Compound & Symmetry & Case & Theory & Remark & Result \\
\hline
β-lithium aluminide & - & - & DFT-PBEsol & - & density of states N(E) averaged over approximately E$_{F}$ ± 0.2 eV 0.180 states/eV per atom; mean magnitude of the group velocity on the Fermi surface 5.512 10⁵ m/s; Drude plasma energy ħω_p averaged over directions 3.016 eV; ρ$_{0λ}$ averaged over transport directions 31.23 10⁻¹⁶ Ω m² \\
HfSiW & I4mm, no. 107 & - & DFT-PBEsol & - & density of states N(E) averaged over approximately E$_{F}$ ± 0.2 eV 0.460 states/eV per atom; mean magnitude of the group velocity on the Fermi surface 4.239 10⁵ m/s; G$_{VRH}$ 80.45 GPa; Young's modulus E in the Hill approximation 211.3 GPa; elastic tensor component C$_{11}$ 304.6 GPa; elastic tensor component C$_{12}$ 139.1 GPa \\
AlGeNa & P4/nmm, no. 129 & - & WC & - & density of states N(E) averaged over approximately E$_{F}$ ± 0.2 eV 0.145 states/eV per atom \\
C15 Mo$_{2}$Zr & - & under an applied pressure of 5 GPa & vdW-DF-C09 & - & density of states N(E) averaged over approximately E$_{F}$ ± 0.2 eV 0.539 states/eV per atom \\
SiTiZr & R3m, no. 160 & - & DFT (LDA) & - & density of states N(E) averaged over approximately E$_{F}$ ± 0.2 eV 0.446 states/eV per atom; mean magnitude of the group velocity on the Fermi surface 2.388 10⁵ m/s \\
AgZn$_{2}$ & I4/mcm, no. 140 & - & WC & - & density of states N(E) averaged over approximately E$_{F}$ ± 0.2 eV 0.291 states/eV per atom \\
AlGeTi$_{3}$ & Pm$\bar{3}$m, no. 221 & - & DFT-PBEsol & - & density of states N(E) averaged over approximately E$_{F}$ ± 0.2 eV 0.930 states/eV per atom; G$_{VRH}$ 43.09 GPa; Young's modulus E in the Hill approximation 112.7 GPa; elastic tensor component C$_{11}$ 273.7 GPa; elastic tensor component C$_{12}$ 9.16 GPa; elastic tensor component C$_{44}$ 15.51 GPa \\
CN$_{2}$Ti$_{3}$ & P$\bar{3}$m1, no. 164 & lattice fixed to that of Hf$_{3}$CN$_{2}$ & DFT-r2SCAN & - & density of states N(E) averaged over approximately E$_{F}$ ± 0.2 eV 0.503 states/eV per atom \\
Li3Au & Fm-3m & - & DFT-PBE & - & density of states N(E) averaged over approximately E$_{F}$ ± 0.2 eV 0.337 states/eV per atom; mean magnitude of the group velocity on the Fermi surface 7.122 10⁵ m/s \\
RhRu & P3m1, no. 156 & - & DFT-r2SCAN & - & density of states N(E) averaged over approximately E$_{F}$ ± 0.2 eV 1.034 states/eV per atom; mean magnitude of the group velocity on the Fermi surface 4.837 10⁵ m/s; Drude plasma energy ħω_p averaged over directions 7.798 eV; unscreened plasma energy in the basal plane 8.444 eV; ħω_p,c 6.311 eV; ρ$_{0λ}$ averaged over transport directions 4.998 10⁻¹⁶ Ω m² \\
lutetium dihydride & Fm$\bar{3}$m, no. 225 & lattice fixed to that of LaH$_{2}$ & MS2 & - & density of states N(E) averaged over approximately E$_{F}$ ± 0.2 eV 0.252 states/eV per atom; mean magnitude of the group velocity on the Fermi surface 6.229 10⁵ m/s \\
N$_{4}$TaTiZr$_{2}$ & P4/mmm, no. 123 & - & PW91 & - & density of states N(E) averaged over approximately E$_{F}$ ± 0.2 eV 0.385 states/eV per atom \\
C$_{2}$V & P6/mmm, no. 191 & lattice fixed to that of VB$_{2}$ & DFT-PBE & - & density of states N(E) averaged over approximately E$_{F}$ ± 0.2 eV 0.708 states/eV per atom; mean magnitude of the group velocity on the Fermi surface 5.215 10⁵ m/s; maximum site-projected spin moment 0.000 Bohr magnetons \\
silver indium diselenide & R$\bar{3}$m, no. 166 & - & revPBE & - & density of states N(E) averaged over approximately E$_{F}$ ± 0.2 eV 0.313 states/eV per atom; mean magnitude of the group velocity on the Fermi surface 4.431 10⁵ m/s \\
Hf2NbCN2 & I4mm & - & SCAN & - & density of states N(E) averaged over approximately E$_{F}$ ± 0.2 eV 0.283 states/eV per atom \\
Heusler ZrCu2Al & Fm-3m & - & DFT-r2SCAN & - & density of states N(E) averaged over approximately E$_{F}$ ± 0.2 eV 0.296 states/eV per atom; mean magnitude of the group velocity on the Fermi surface 7.581 10⁵ m/s \\
TiTaC2 & R-3m & - & WC+SOC & - & density of states N(E) averaged over approximately E$_{F}$ ± 0.2 eV 0.298 states/eV per atom; mean magnitude of the group velocity on the Fermi surface 6.688 10⁵ m/s \\
GeHf$_{2}$ & I4/mcm, no. 140 & - & DFT-PBE & doubtful: the k-mesh, or the interpolation on it, may be too coarse & density of states N(E) averaged over approximately E$_{F}$ ± 0.2 eV 0.348 states/eV per atom \\
CInTi$_{2}$ MAX phase & - & - & DFT-PBEsol & - & density of states N(E) averaged over approximately E$_{F}$ ± 0.2 eV 0.311 states/eV per atom \\
TaV$_{2}$ Laves phase & Fd$\bar{3}$m, no. 227 & - & DFT-r2SCAN & - & density of states N(E) averaged over approximately E$_{F}$ ± 0.2 eV 1.306 states/eV per atom \\
CsCl-type HfRu & - & - & DFT-PBEsol & - & density of states N(E) averaged over approximately E$_{F}$ ± 0.2 eV 0.243 states/eV per atom; mean magnitude of the group velocity on the Fermi surface 7.224 10⁵ m/s; G$_{VRH}$ 104.8 GPa; Young's modulus E in the Hill approximation 270.7 GPa; elastic tensor component C$_{11}$ 406.1 GPa; elastic tensor component C$_{12}$ 121.0 GPa \\
CrB-type niobium monoboride & - & -0.5% [010] uniaxial strain & DFT-PBEsol & - & density of states N(E) averaged over approximately E$_{F}$ ± 0.2 eV 0.232 states/eV per atom; mean magnitude of the group velocity on the Fermi surface 5.928 10⁵ m/s; Drude plasma energy ħω_p averaged over directions 4.859 eV; ρ$_{0λ}$ averaged over transport directions 14.07 10⁻¹⁶ Ω m²; strain energy E$_{s}$ 0.447 meV atom⁻¹; σ$_{uniaxial}$ (tensile > 0) -2.590 GPa \\
AgAuSn$_{2}$ & P$\bar{3}$m1, no. 164 & - & DFT-PBEsol & - & density of states N(E) averaged over approximately E$_{F}$ ± 0.2 eV 0.354 states/eV per atom; mean magnitude of the group velocity on the Fermi surface 10.49 10⁵ m/s; G$_{VRH}$ 21.80 GPa; Young's modulus E in the Hill approximation 59.94 GPa; elastic tensor component C$_{11}$ 100.9 GPa; elastic tensor component C$_{12}$ 77.82 GPa \\
1T-palladium ditelluride & - & (0001)-plane biaxial strain: -2.4% & DFT-PBE & - & density of states N(E) averaged over approximately E$_{F}$ ± 0.2 eV 0.522 states/eV per atom; mean magnitude of the group velocity on the Fermi surface 6.340 10⁵ m/s; strain energy E$_{s}$ 10.39 meV atom⁻¹; mean in-plane stress (negative in compression) -2.719 GPa \\